Relaxed structures from a DFT study of Si on In's site at the P core of the perfect 60° dislocation in InP (F-43m)

They can include metastable forms and reference structures, such as a clean host or a free molecule. Learned potentials proposed many of the starting structures, and made any amorphous part.

The defect in the dipole's cell (In287P288Si, charge +1), relaxed in r2SCAN:
576
Lattice="19.6787 -20.5315 -0.9592 23.5939 20.5315 0.4259 0 0 16.707" pbc="T T T"
P 23.925 -3.848 -0.055
In 19.053 -2.972 -0.067
In 26.34 -2.992 -0.05
P 16.709 -3.891 0.039
P 21.71 -7.256 0.126
P 29.09 -7.192 0.142
In 24.118 -6.409 0.096
P 31.575 -3.571 0.096
P 21.512 -17.529 0.209
In 23.967 -16.653 0.204
P 24.134 -14.087 0.225
In 26.581 -13.259 0.234
P 26.641 -10.672 0.196
In 21.778 -9.817 0.202
In 29.077 -9.806 0.222
In 16.917 -6.431 0.203
In 31.518 -6.228 0.196
In 16.806 -16.677 0.268
P 16.947 -14.121 0.334
In 19.344 -13.24 0.262
P 19.378 -10.683 0.26
P 11.513 -0.992 0.263
In 14.625 -9.868 0.393
P 14.562 -7.334 0.403
Si 12.002 -3.22 0.387
In 34.205 -2.894 0.409
P 12.244 -10.721 0.525
In 9.867 -6.651 0.611
P 42.143 -0.461 0.58
In 37.475 0.434 0.614
P 9.977 -4.123 0.728
P 35.002 -0.417 0.693
P 7.441 -7.304 0.751
P 38.003 2.956 0.767
In 5.365 -2.921 0.921
In 33.448 4.061 0.939
In 35.858 7.292 0.885
P 33.44 6.568 0.998
P 6.047 -0.432 1.13
In 1.32 0.471 1.102
P 31.09 3.181 1.068
In 31.031 10.699 1.099
In 8.565 0.379 1.159
P 9.207 2.89 1.199
In 28.665 7.36 1.173
P 28.633 9.889 1.202
In 11.787 3.619 1.308
P 11.771 6.255 1.267
P 26.316 6.428 1.303
In 14.189 7.206 1.329
P 14.208 9.821 1.262
P 21.489 9.815 1.342
In 16.646 10.67 1.327
In 23.886 10.696 1.304
P 16.729 13.255 1.328
P 23.958 13.254 1.342
In 26.351 14.156 1.291
In 26.449 3.881 1.358
P 19.116 6.393 1.388
In 21.521 7.254 1.371
In 19.176 14.093 1.365
P 19.408 16.656 1.432
P 26.559 16.707 1.387
In 21.867 17.55 1.434
P 14.953 -0.524 1.527
P 16.861 2.96 1.46
P 24.108 2.961 1.473
In 19.27 3.832 1.48
P 22.161 -0.462 1.732
P 29.32 -0.422 1.719
In 17.301 0.422 1.656
In 24.527 0.427 1.717
P 20.267 -3.848 2.045
In 22.655 -2.988 2.008
In 31.422 0.856 2.025
P 27.675 -3.805 2.075
In 15.463 -2.99 2.063
In 30.118 -2.898 2.123
P 25.372 -7.245 2.197
In 20.49 -6.399 2.208
In 27.796 -6.383 2.214
P 17.934 -17.565 2.348
In 20.353 -16.656 2.304
P 20.522 -14.098 2.346
In 22.939 -13.23 2.316
P 22.99 -10.665 2.293
P 30.277 -10.725 2.325
In 25.413 -9.819 2.278
P 18.109 -7.274 2.296
P 32.732 -7.163 2.308
P 13.101 -3.882 2.28
In 15.805 -13.235 2.436
In 18.191 -9.823 2.353
In 13.332 -6.452 2.448
P 15.808 -10.694 2.474
In 35.205 -6.39 2.454
P 35.395 -3.811 2.505
In 11.052 -9.924 2.63
In 37.915 -2.993 2.566
P 11.013 -7.41 2.703
P 38.569 -0.485 2.695
In 41.02 0.436 2.676
In 34.05 0.679 2.824
In 6.301 -6.434 2.86
In 8.848 -3.148 2.87
In 36.95 3.917 2.869
P 6.446 -3.897 2.956
P 34.557 3.162 3.005
P 37.014 6.444 2.959
In 32.258 7.373 3.1
P 2.455 -0.422 3.185
In 4.921 0.475 3.222
In 29.915 4.047 3.168
P 29.868 6.557 3.247
P 32.22 9.888 3.171
P 9.562 -0.71 3.27
P 5.475 3.001 3.25
In 7.985 3.796 3.285
P 8.103 6.38 3.287
In 10.566 7.188 3.343
In 13.005 10.743 3.336
In 27.451 10.732 3.302
P 13.144 2.857 3.413
P 15.455 6.378 3.435
In 25.116 7.284 3.394
P 17.865 9.815 3.422
P 25.074 9.836 3.385
In 20.286 10.67 3.432
P 27.498 13.272 3.361
In 22.786 14.118 3.438
In 13.59 0.288 3.493
P 27.645 3.01 3.452
In 15.563 3.796 3.517
In 22.898 3.843 3.549
P 22.738 6.398 3.462
In 17.879 7.24 3.468
P 20.37 13.236 3.451
P 23.02 16.675 3.514
In 25.44 17.595 3.488
P 20.517 2.968 3.587
P 25.758 -0.472 3.841
P 18.548 -0.449 3.786
In 20.924 0.427 3.79
In 28.077 0.498 3.77
P 23.923 -3.848 4.122
In 19.008 -2.974 4.096
In 26.338 -2.991 4.127
P 16.644 -3.872 4.184
P 21.707 -7.253 4.305
P 29.09 -7.191 4.32
In 24.115 -6.409 4.273
P 31.575 -3.57 4.274
P 21.515 -17.529 4.387
In 16.807 -16.676 4.446
In 23.971 -16.654 4.384
P 24.136 -14.088 4.404
In 26.583 -13.258 4.412
In 19.344 -13.238 4.44
P 19.377 -10.68 4.439
P 26.642 -10.672 4.374
In 21.777 -9.815 4.38
In 29.078 -9.804 4.401
In 16.895 -6.41 4.371
In 31.518 -6.227 4.374
P 11.44 -0.616 4.429
P 16.949 -14.12 4.515
P 14.521 -7.27 4.54
In 14.609 -9.815 4.552
In 12.055 -3.067 4.569
In 34.206 -2.894 4.587
P 12.245 -10.712 4.703
In 9.821 -6.623 4.809
P 42.146 -0.46 4.758
In 37.476 0.435 4.791
P 7.41 -7.333 4.933
P 9.815 -4.133 4.942
P 35.003 -0.416 4.871
P 38.004 2.956 4.944
In 5.4 -2.933 5.074
In 33.448 4.065 5.115
In 35.859 7.3 5.06
P 31.091 3.183 5.244
P 33.441 6.573 5.173
P 6.053 -0.443 5.308
In 8.576 0.387 5.335
In 1.324 0.47 5.279
In 28.659 7.351 5.349
In 31.015 10.681 5.277
P 9.216 2.899 5.375
P 11.774 6.26 5.444
P 14.21 9.829 5.44
P 28.619 9.877 5.379
In 11.795 3.619 5.476
In 26.446 3.877 5.535
P 26.311 6.422 5.479
In 14.19 7.216 5.507
In 21.524 7.256 5.548
P 21.492 9.817 5.518
In 16.648 10.675 5.505
In 23.889 10.697 5.48
P 16.73 13.259 5.506
P 23.962 13.255 5.516
In 19.178 14.095 5.543
In 26.356 14.156 5.464
P 16.862 2.967 5.636
P 24.106 2.958 5.65
P 19.12 6.396 5.564
P 19.41 16.658 5.61
P 26.58 16.705 5.55
In 21.869 17.551 5.612
P 14.935 -0.537 5.682
In 19.271 3.833 5.658
In 17.277 0.423 5.833
P 22.161 -0.462 5.912
P 29.32 -0.421 5.897
In 24.526 0.425 5.896
P 20.246 -3.844 6.209
In 22.639 -2.991 6.178
In 31.422 0.858 6.203
P 27.672 -3.806 6.253
In 15.499 -2.993 6.294
In 30.116 -2.898 6.3
P 25.37 -7.246 6.375
In 20.475 -6.394 6.381
In 27.795 -6.384 6.392
P 17.935 -17.564 6.526
In 20.354 -16.656 6.482
P 20.522 -14.097 6.524
In 22.939 -13.231 6.494
P 22.989 -10.665 6.471
P 30.278 -10.724 6.503
In 18.181 -9.813 6.525
In 25.413 -9.821 6.457
P 18.092 -7.263 6.464
P 32.733 -7.162 6.486
In 15.799 -13.215 6.604
P 15.792 -10.669 6.633
In 35.206 -6.389 6.632
P 13.213 -3.949 6.646
In 13.355 -6.471 6.672
P 35.397 -3.81 6.682
In 37.918 -2.993 6.744
In 11.046 -9.916 6.806
P 11.016 -7.407 6.871
P 38.572 -0.485 6.872
In 41.024 0.436 6.854
In 6.285 -6.441 7.041
In 34.05 0.68 6.999
In 36.951 3.92 7.044
In 8.788 -3.17 7.069
P 37.013 6.448 7.133
P 6.389 -3.906 7.158
P 34.558 3.163 7.181
In 29.914 4.045 7.345
In 32.257 7.37 7.278
P 32.217 9.884 7.348
P 2.457 -0.426 7.362
In 4.924 0.463 7.397
P 5.48 2.992 7.426
P 29.866 6.554 7.424
P 9.53 -0.731 7.456
In 7.988 3.796 7.46
P 8.105 6.379 7.465
In 10.568 7.189 7.52
In 13.006 10.746 7.514
In 27.445 10.726 7.48
P 27.484 13.264 7.542
In 13.559 0.276 7.637
P 13.14 2.851 7.585
P 27.643 3.007 7.63
P 15.454 6.376 7.611
P 22.736 6.396 7.64
In 17.878 7.239 7.644
In 25.114 7.281 7.572
P 17.866 9.814 7.599
P 25.069 9.831 7.563
In 20.286 10.67 7.608
P 20.371 13.235 7.627
In 22.788 14.117 7.612
In 15.557 3.792 7.691
In 22.897 3.842 7.726
P 23.029 16.674 7.686
In 25.455 17.59 7.654
P 20.516 2.969 7.765
In 28.075 0.495 7.947
P 18.544 -0.452 7.959
P 25.756 -0.473 8.019
In 20.918 0.428 7.966
P 23.911 -3.847 8.296
In 19.042 -2.97 8.294
In 26.329 -2.993 8.302
In 24.108 -6.407 8.448
P 16.695 -3.872 8.404
P 31.575 -3.571 8.45
P 21.698 -7.25 8.477
P 29.09 -7.194 8.497
P 21.517 -17.533 8.563
In 16.804 -16.667 8.619
In 23.974 -16.661 8.558
P 24.138 -14.094 8.58
In 26.586 -13.266 8.593
In 19.34 -13.233 8.614
P 19.369 -10.674 8.611
P 26.643 -10.678 8.552
In 21.771 -9.811 8.554
In 29.078 -9.809 8.58
In 16.9 -6.411 8.559
In 31.518 -6.228 8.551
P 11.42 -0.632 8.598
P 16.942 -14.109 8.684
In 14.616 -9.835 8.744
P 14.539 -7.301 8.754
In 12.069 -3.082 8.798
In 34.206 -2.894 8.763
P 12.244 -10.715 8.876
P 42.15 -0.463 8.935
In 9.823 -6.63 8.976
P 35.003 -0.415 9.046
In 37.476 0.436 8.966
P 7.409 -7.337 9.108
P 9.817 -4.141 9.121
P 38.003 2.958 9.118
In 35.857 7.299 9.236
In 5.364 -2.935 9.269
In 33.448 4.062 9.291
P 33.44 6.569 9.35
P 31.09 3.179 9.42
P 6.047 -0.45 9.492
In 8.571 0.386 9.515
In 1.331 0.465 9.458
In 28.657 7.348 9.526
In 31.012 10.678 9.452
P 9.214 2.895 9.555
In 11.793 3.613 9.649
P 11.774 6.255 9.621
P 14.21 9.826 9.617
P 28.616 9.873 9.556
In 26.346 14.151 9.643
In 26.444 3.874 9.713
P 19.115 6.39 9.741
P 26.309 6.419 9.657
In 14.189 7.212 9.684
In 21.519 7.251 9.726
P 21.487 9.813 9.696
In 16.648 10.673 9.682
In 23.884 10.693 9.658
P 23.954 13.25 9.695
P 16.731 13.257 9.682
In 19.179 14.094 9.719
P 26.555 16.7 9.738
P 14.923 -0.553 9.843
P 16.855 2.958 9.811
P 24.103 2.956 9.828
In 19.264 3.826 9.835
P 19.416 16.657 9.786
In 21.878 17.548 9.786
In 17.263 0.411 10.001
P 22.155 -0.464 10.089
P 29.32 -0.423 10.073
In 24.521 0.424 10.074
P 20.253 -3.846 10.412
P 27.672 -3.807 10.425
In 22.644 -2.992 10.365
In 31.423 0.855 10.377
P 25.369 -7.246 10.546
In 15.491 -3.001 10.483
In 30.116 -2.899 10.474
P 22.987 -10.664 10.642
In 25.41 -9.82 10.629
In 20.479 -6.396 10.563
In 27.793 -6.384 10.566
P 17.933 -17.563 10.696
In 20.353 -16.656 10.653
P 20.52 -14.097 10.694
In 22.937 -13.23 10.665
P 30.278 -10.734 10.681
In 18.182 -9.815 10.707
P 18.096 -7.266 10.652
P 32.732 -7.166 10.663
In 15.8 -13.222 10.787
P 15.796 -10.678 10.826
In 35.205 -6.391 10.808
In 13.353 -6.468 10.861
P 13.206 -3.945 10.906
P 35.397 -3.812 10.858
In 37.918 -2.994 10.918
In 11.047 -9.922 10.979
P 11.016 -7.413 11.044
P 38.57 -0.485 11.047
In 41.02 0.437 11.025
In 6.282 -6.445 11.212
In 8.783 -3.186 11.231
In 34.05 0.679 11.176
In 36.95 3.918 11.22
P 6.383 -3.91 11.34
P 37.013 6.445 11.308
P 34.557 3.162 11.358
P 2.462 -0.428 11.546
In 29.915 4.043 11.521
In 32.257 7.367 11.454
P 32.217 9.88 11.522
P 9.536 -0.75 11.629
In 4.934 0.457 11.584
P 5.477 2.988 11.608
In 7.987 3.778 11.644
P 8.106 6.365 11.647
P 29.866 6.552 11.6
In 10.569 7.175 11.701
In 25.11 7.277 11.749
P 25.065 9.827 11.74
In 13.004 10.74 11.692
In 27.441 10.722 11.657
P 27.481 13.261 11.719
In 13.556 0.266 11.797
P 13.136 2.84 11.762
P 27.644 3.007 11.806
P 15.45 6.368 11.789
P 22.731 6.391 11.817
In 17.874 7.233 11.821
P 17.863 9.809 11.776
In 20.283 10.666 11.786
P 20.369 13.232 11.805
In 22.785 14.114 11.793
In 25.449 17.589 11.845
P 20.508 2.961 11.943
In 15.553 3.784 11.867
In 22.89 3.836 11.904
P 23.025 16.671 11.87
P 18.528 -0.46 12.135
In 20.907 0.42 12.143
In 28.076 0.496 12.123
P 25.758 -0.474 12.194
P 23.926 -3.85 12.473
In 19.015 -2.978 12.486
In 26.339 -2.993 12.479
In 24.115 -6.41 12.624
P 16.655 -3.874 12.618
P 31.574 -3.572 12.625
P 21.512 -17.53 12.737
In 23.967 -16.653 12.732
P 26.641 -10.674 12.725
In 21.776 -9.816 12.73
P 21.707 -7.255 12.653
P 29.089 -7.193 12.672
In 16.901 -6.412 12.744
In 31.517 -6.229 12.726
In 16.806 -16.677 12.795
P 24.133 -14.088 12.754
In 26.581 -13.26 12.763
In 19.343 -13.239 12.789
P 19.376 -10.682 12.786
In 29.077 -9.807 12.753
P 11.42 -0.617 12.78
P 16.947 -14.121 12.86
In 14.614 -9.831 12.93
P 14.535 -7.291 12.949
In 34.206 -2.895 12.938
P 12.246 -10.722 13.049
In 12.039 -3.066 13.031
In 9.821 -6.642 13.143
P 42.143 -0.461 13.109
In 37.475 0.434 13.143
P 35.002 -0.417 13.223
P 7.408 -7.342 13.281
P 9.799 -4.152 13.294
P 38.002 2.956 13.295
In 35.859 7.292 13.411
In 5.383 -2.938 13.458
In 33.448 4.062 13.469
P 33.44 6.569 13.528
In 1.32 0.469 13.63
P 31.09 3.181 13.598
In 31.012 10.672 13.626
P 6.067 -0.455 13.682
In 8.617 0.34 13.715
P 9.21 2.865 13.744
In 28.657 7.346 13.701
P 28.616 9.871 13.732
In 11.785 3.575 13.833
P 11.773 6.229 13.803
P 26.308 6.419 13.833
P 14.207 9.816 13.795
In 23.883 10.691 13.836
In 26.348 14.151 13.821
In 26.445 3.874 13.888
P 19.109 6.38 13.918
In 14.184 7.199 13.862
In 21.514 7.246 13.903
P 21.485 9.808 13.873
In 16.644 10.667 13.859
P 23.955 13.249 13.873
P 16.728 13.252 13.859
In 19.175 14.091 13.896
P 26.568 16.7 13.924
P 14.889 -0.56 14.042
P 16.843 2.94 13.99
P 24.104 2.956 14.003
In 19.254 3.816 14.014
P 19.409 16.655 13.963
In 21.868 17.549 13.963
P 29.32 -0.422 14.25
In 17.248 0.392 14.182
In 24.525 0.424 14.247
P 22.159 -0.466 14.261
In 22.659 -2.991 14.536
P 20.274 -3.852 14.575
P 27.675 -3.806 14.604
In 31.422 0.856 14.555
P 25.372 -7.246 14.725
In 20.49 -6.403 14.738
In 27.796 -6.384 14.743
In 15.445 -2.99 14.705
In 30.118 -2.898 14.652
In 20.351 -16.656 14.832
In 22.937 -13.23 14.843
P 22.988 -10.665 14.82
In 25.412 -9.82 14.806
P 18.11 -7.279 14.821
P 32.731 -7.166 14.838
P 17.933 -17.565 14.876
P 20.52 -14.098 14.873
P 30.276 -10.73 14.854
In 18.191 -9.827 14.881
In 15.804 -13.236 14.96
P 15.806 -10.695 14.996
In 35.204 -6.391 14.984
P 35.395 -3.812 15.035
In 13.345 -6.497 15.065
In 37.914 -2.994 15.095
In 11.048 -9.946 15.153
P 11.014 -7.437 15.207
P 13.104 -3.951 15.216
P 38.568 -0.486 15.225
In 41.019 0.436 15.204
In 6.285 -6.456 15.386
In 8.789 -3.212 15.411
In 34.05 0.678 15.353
In 36.95 3.916 15.398
P 6.396 -3.922 15.537
P 34.557 3.161 15.535
P 37.013 6.444 15.487
In 32.254 7.366 15.632
P 2.45 -0.424 15.716
In 4.913 0.473 15.743
In 29.914 4.044 15.699
P 32.214 9.88 15.7
P 5.471 2.999 15.78
In 7.981 3.794 15.814
P 8.101 6.377 15.817
P 29.865 6.553 15.777
In 27.445 10.722 15.834
P 9.586 -0.814 15.87
In 10.566 7.181 15.868
In 25.113 7.279 15.926
P 25.069 9.83 15.917
In 13.004 10.741 15.866
P 27.484 13.261 15.897
P 13.103 2.771 15.963
P 27.643 3.008 15.983
In 15.532 3.746 16.05
P 15.438 6.339 15.965
P 22.735 6.394 15.993
In 17.863 7.218 15.997
P 17.858 9.798 15.952
In 20.279 10.661 15.962
P 20.366 13.228 15.982
In 22.782 14.114 15.968
P 23.018 16.672 16.045
In 25.439 17.592 16.016
In 13.579 0.205 16.066
P 20.515 2.965 16.118
In 22.896 3.84 16.079
P 18.543 -0.458 16.306
In 20.919 0.424 16.314
In 28.076 0.496 16.3
P 25.758 -0.473 16.371
